Within DFT (PBEsol), Mo replacing Rh (MoRh) in L12 TiRh$_3$ (1 out of 24) is found to have an average DOS within approximately ±0.4 eV of the Fermi level of 0.839 states/eV per atom. Within DFT-LDA, Nb$_2$Al$_3$Pt$_3$ [Pmmn, orthorhombic] (remark: doubtful: it includes the strain energy of another functional's geometry) is found to have a heat of formation of -0.6 eV per atom. Ti replacing Cr (TiCr) in Ca$_2$CrTaO$_6$ [C2/m, monoclinic] (1 out of 4) was studied in DFT (PBEsol) (remark: not the ground state; doubtful: the run may have ended in a false, metastable or unconverged electronic or spin state), where its total spin magnetic moment of the cell equals 8 μB. Within r2SCAN meta-GGA, LiSbS [P2$_1$/m, monoclinic] is found to have a minimum distance between any two atoms of 2.435 Å. Within DFT (PBEsol), Na replacing vanadium (Na$_{\mathrm{V}}$) in tetragonal LaVO$_4$ (1 out of 6) (remark: doubtful: two programs disagree under PBEsol) is found to have an energy of substitution of 9.4 eV. Within revPBE0, Sn$_2$GeSi$_3$N$_8$ [C2/m, monoclinic] is found to have a calculated largest energy gap near the Fermi level of 3.099 eV and a calculated energy gap between occupied and unoccupied states of 3.099 eV. Within HSE06+D3(BJ), a neutral W vacancy (VW) (site 2 of 3) in NbW$_3$S$_3$Se$_5$ [Cm, monoclinic] (24-atom host supercell) (remark: doubtful: the cell, or its vacuum, may be too small for this result) is found to have an average DOS within approximately ±0.4 eV of the Fermi level of 0.049 states/eV per atom. Within HSE06 hybrid DFT, BaCaAl$_4$O$_8$ [Pm, monoclinic] is found to have an onset energy of strong light absorption (abs. coeff. 10/μm) of 6.926 eV, a power reflection coefficient at 589 nm of 7.256 %, a 589 nm refractive index of 1.737, an extinction coefficient k at 589 nm of 0.000, a 193 nm refractive index of 2.019 and an extinction coefficient k at 193 nm of 0.048. The (100) surface of UBi2 [P4/nmm] (11.0 Å film) was studied in DFT (PBEsol) (remark: not the ground state), where its surface energy γ equals 1.0 J/m². Within r2SCAN meta-GGA, SrCa$_5$V$_4$O$_{14}$ [Amm2, orthorhombic] is found to have a mean separation ⟨d⟩ between calcium and its 9 closest neighbors of 2.606 Å. Within HSE06 hybrid DFT, Fe replacing Ru (FeRu) in MgRuIn$_2$ [Cmcm, orthorhombic] (1 out of 6) is found to have an energy of substitution of 0.8 eV. SrCaRuGa [Pm] was studied in r²SCAN+D3(BJ)-ATM (remark: doubtful: it includes the strain energy of another functional's geometry), where its ΔH$_{mix}$ relative to Sr$_2$RuGa (R3m) and Ca$_2$RuGa (R3m) equals 5.151 meV/atom.